| crystal | case | functional | remark | ¹⁷O quadrupolar coupling constant C_Q [MHz] |
|---|---|---|---|---|
| a-InGaZnO4 model prepared by cooling at 3 K/ps | O atom (bonded to 1 In, 1 Ga and 1 Zn; 3.68 Å from the defect) at an O vacancy (charge 0; the missing O was bonded to 1 In, 1 Ga and 1 Zn; nearest metals In at 1.7 Å, Zn at 2.0 Å, Ga at 2.1 Å, Zn at 2.8 Å and Ga at 3.1 Å) | HSE06 on r²SCAN geometries | such values missed their lab check; a learned potential made the glass; it may ionize in a larger cell | 3.37 |